First-principles data

Crystal & Symmetry & Case & Method & Remark & Result \\
\hline
reaction Ir(EtCp)(chd)* + O* → Ir(cyclo[CH2CHCHCHCHCH])(EtCp)* + OH* on Ir(211) precovered with 7.7 O per nm² & - & 1.82 nm² cell, chd: 1,3-cyclohexadiene & r2SCAN+rVV10//rev-vdW-DF2 & the same calculation in rev-vdW-DF2 missed its lab check on clean surfaces' barriers; the clean surface's cell may differ in width; it binds differently on the clean surface & energy of the transition state less that on the clean surface, both relative to the gas 3.48 eV \\
elementary step CH3CH2OH* → CH2CH2OH* + H* on O-covered Mo(110) with 10.7 preadsorbed O atoms per nm² & - & lateral cell area: 1.12 nm² & r2SCAN+rVV10//rev-vdW-DF2 & not checked against measurements; the layer rearranges into a lower form than its reference; the layer has a lower arrangement that the search missed & reaction energy (each species adsorbed separately) -0.09 eV \\
parallel bilayer of MgBr2 sliding from AbC AbC to AbC BcA stacking & - & stacking written from the bottom layer up, anion sites capitalized & optB86b-vdW & not checked against measurements; sensitive to the choice of valence shells & interlayer binding energy (in AbC AbC stacking) 15.90 meV/Å²; sliding barrier (out of AbC AbC stacking) 12.37 meV per unit cell; sliding barrier per area (out of AbC AbC stacking) 0.976 meV/Å²; sliding barrier (out of AbC BcA stacking) 9.97 meV per unit cell; peak interlayer shear stress (out of AbC AbC stacking) 216 MPa \\
rhodium silicide (Rh2Si) & #62 & Co2Si-type phase, cell edges b < a < c, stretched along [010] with zero transverse and shear stresses & r²SCAN & - & strain energy (at 1% tensile strain) 0.9 meV/atom; strain energy (at 2.5% tensile strain) 5.5 meV/atom; strain energy (at 5% tensile strain) 21.2 meV/atom; strain energy (at 7.5% tensile strain) 44.9 meV/atom; strain energy (at 10% tensile strain) 74.1 meV/atom \\
reaction Rh(MeCp)(chd)* → Rh(cyclo[CH2CHCHCHCHCH])(MeCp)* + H* on Rh(111) precovered with 1.3 (MeCp) per nm² & - & 1.57 nm² cell, chd: 1,3-cyclohexadiene & harmonic transition-state theory on optB88-vdW//rev-vdW-DF2 & the same calculation in rev-vdW-DF2 missed its lab check on clean surfaces' barriers; may be too fast, as any rise to the separated fragments isn't counted & log10 of the forward rate constant in s⁻¹ (200 °C) 6.6; log10 of the forward rate constant in s⁻¹ (300 °C) 7.7; log10 of the forward rate constant in s⁻¹ (400 °C) 8.4 \\
Ti at a Ni site of the [-111] Σ7 (321) symmetric tilt grain boundary in NiAl with the CsCl structure & - & one solute per 0.92 nm² of GB, occupying the Ni site that is most compressed & r²SCAN & not checked against measurements & segregation energy from a substitutional site in bulk NiAl (negative if bound) 0.21 eV \\
Zr-doped layered hexagonal Zn0.67Mg0.33O with charge-compensating cation vacancies (Zr on 4.17%, vacancies on 4.17% of cation sites), layers held flat & - & fully relaxed Zn28Mg16Zr2O48 supercell, one special quasi-random structure & PBEsol & not checked against measurements & energy relative to the wurtzite phase 23.3 meV per formula unit \\
amorphous indium-zinc oxide (1:1 In:Zn) & - & In atom (bonded to 4 O; to 5 O without the defect; 2.21 Å from the defect) at an O vacancy (charge +2; the missing O was bonded to 4 In; nearest metals In at 2.2 Å, In at 2.3 Å, In at 2.4 Å, In at 2.8 Å and Zn at 3.2 Å) & HSE06 on r2SCAN geometries & such values missed their lab check, which had only other elements; a learned potential made the glass & quadrupole coupling C_Q of ¹¹⁵In -304 MHz \\
wurtzite ZnO & P63mc & Ir on Zn's site, net spin 0 μB at charge +3 and 1 μB at charge +2 & HSE06 & such values missed their lab check & relaxation energy (charge +3, from the geometry of charge +2) 1.07 eV; Huang Rhys factor (charge +3, from the geometry of charge +2) 36; effective phonon energy (charge +3, along the +3/+2 configuration coordinate) 26 meV; relaxation energy (charge +2, from the geometry of charge +3) 1.21 eV; Huang Rhys factor (charge +2, from the geometry of charge +3) 39; effective phonon energy (charge +2, along the +3/+2 configuration coordinate) 28 meV \\
α-cristobalite SiO2(101) slab bearing 4.9 single silanols (≡Si-OH) per square nanometer of surface & - & band of the antisymmetric C-H stretch of CH3 bonded to Mo (one mode per cell) at the reacting site after the step O-MoCl4* + AlMe3 → O-MoMeCl3* + AlMe2Cl (earlier: MoCl5 binds at O-H and loses Cl as HCl), A_cell = 1.6 nm² & r2SCAN+rVV10 & the product may have lower forms & mean length of the stretching bonds 1.089 Å; Cartesian force constant between the bond's two atoms (along the bond) 31.4 eV/Å² \\
gaseous CoCp(CO)(py) & - & name: carbonyl(cyclopentadienyl)(pyridine)cobalt & B2GP-PLYP-D3(BJ)//ωB97X-D3(BJ) & not checked against measurements; a ground state's spin is unsure; spin-contaminated & vertical ionization energy 5.90 eV; adiabatic ionization energy 5.04 eV; vertical electron affinity -0.11 eV; adiabatic electron affinity 0.31 eV \\
F-43m AlP containing 7.6×10²⁰ cm⁻³ of Si_Al defects (3.12% of Al sites) & - & neutral dopants arranged periodically, fixed undoped r2SCAN cell, without spin-orbit interaction & LAK on r2SCAN geometries & the same calculation in HSE06 missed its lab check & theoretical change in the band gap (undoped host with as many electrons in jellium) -0.004 eV; optical effective mass (undoped host with as many electrons in jellium) 0.450 m_e; unscreened plasma energy (undoped host with as many electrons in jellium) 1.53 eV \\